{"formula": "AgCuInGaTe4", "sg": "I-4", "case": "In vacancy", "xc": "r2SCAN+rVV10 with HSE06 band edges", "ε(0/−1) − E_v [eV]": 0.03, "E_c − ε(0/−1) [eV]": 1.08, "ε(−1/−2) − E_v [eV]": 0.25, "E_c − ε(−1/−2) [eV]": 0.85, "ε(−2/−3) − E_v [eV]": 0.54, "E_c − ε(−2/−3) [eV]": 0.56}
{"formula": "La4Bi2S9", "sg": "Pnma", "case": "Bi-on-La antisite (Bi_{La}), site 4c at 0.32 0.25 0.27, in the growth that favours it most", "xc": "r2SCAN+rVV10 with HSE06 band edges", "remark": "further charges may be stable", "formation energy for E_F in the middle of the band gap [eV]": 0.20}
{"formula": "Ca8Al3", "sg": "P-1", "case": "neutral missing Al atom (v_{Al}), site 1h at 0.5 0.5 0.5, Al-rich", "xc": "r2SCAN", "ΔE_f without atomic relaxation [eV]": 1.43, "ΔM_net [Bohr magnetons]": -1}
{"formula": "Mg2ZnO3", "sg": "Cmc2_1", "case": "Ce incorporated on the Zn sublattice (Ce_{Zn}), in the growth that favours it most", "xc": "r2SCAN with HSE06 band edges", "remark": "further charges may be stable", "formation energy at the VBM for charge state +2 [eV]": -3.28, "formation energy at the VBM for charge state +1 [eV]": -1.13}
{"formula": "Ba2SrO3", "sg": "Immm", "case": "self-trapped hole polaron", "xc": "r2SCAN", "E_trap [eV]": 0.09, "energy level above the valence band maximum [eV]": 1.25, "structural distortion energy ΔE_dist [eV]": 1.16}
{"formula": "Ba2ZnS3 (100) surface", "sg": "Pnma", "case": "terminated by half a layer of Ba over S", "xc": "r2SCAN+rVV10", "specific surface energy [J/m^2]": 0.86}
{"formula": "CsPrS2", "sg": "R-3m", "case": "Cs-on-Pr antisite (Cs_{Pr}), in the growth that favours it most", "xc": "r2SCAN+rVV10 with HSE06 band edges", "remark": "further charges may be stable", "formation energy at the VBM for charge state -1 [eV]": 3.64, "formation energy at the VBM for charge state -2 [eV]": 4.74}
{"formula": "ordered Hf0.5Zr0.5O2 (101) surface", "sg": "I4_1md", "case": "terminated by 2 O over 2 O and HfZr3, from the bulk band edges", "xc": "r2SCAN", "ionization potential [eV]": 7.51}
{"formula": "CdCoCl4", "sg": "C2/m", "xc": "r2SCAN+U+rVV10", "E_exf per unit area [meV/Å^2]": 12.5, "per-atom exfoliation energy [meV atom⁻¹]": 50, "exfoliation energy from a more stable stacking [meV/Å^2]": 12.8, "IE (monolayer) [eV]": 7.95}
{"formula": "La4Ge3S12 (11-20) surface", "sg": "R3c", "case": "terminated by S (out of LaS2) over LaS (out of LaS2) and GeS, from the bulk band edges", "xc": "r2SCAN", "ionization potential [eV]": 6.41}
{"formula": "SrMo6S8", "sg": "R-3", "case": "(01-12) surface, ending in half a plane of S over Mo", "xc": "r2SCAN", "work function Φ [eV]": 5.08}
{"formula": "AgInxGa1−xTe2 (x = 0.65)", "sg": "I-42d", "case": "configurationally random alloy", "xc": "r2SCAN+rVV10", "formation energy [eV per atom]": -0.31}
{"formula": "β-Ga2O3", "sg": "C2/m", "case": "Ca on Ga's site next to N on O's site", "xc": "HSE06", "net spin moment at charge +3 [Bohr magnetons]": 1, "net spin moment at charge -1 [Bohr magnetons]": 1, "net spin moment at charge -2 [Bohr magnetons]": 0}
{"formula": "isoferroplatinum (FePt3)", "case": "manganese dissolved at low concentration", "xc": "r2SCAN", "remark": "it replaces Fe", "dissolution energy at saturation [eV]": 0.04, "ΔV on adding the solute [Å³ per solute atom]": 1.3, "impurity moment μ_imp [Bohr magnetons]": 4.2}
{"formula": "BaSr4Au2O8", "sg": "I4/mmm", "case": "Au on Ba's site, in the growth that favours it most", "xc": "r2SCAN with HSE06 band edges", "remark": "further charges may be stable", "formation energy for E_F in the middle of the band gap [eV]": 2.44}
{"formula": "ordered Hg0.5Cd0.5Te", "sg": "P-4m2", "case": "F incorporated on the Te sublattice (F_{Te})", "xc": "r2SCAN+rVV10 with HSE06 band edges", "remark": "further charges may be stable", "ε(+1/−1) − E_v [eV]": 0.68, "E_c − ε(+1/−1) [eV]": 0.04}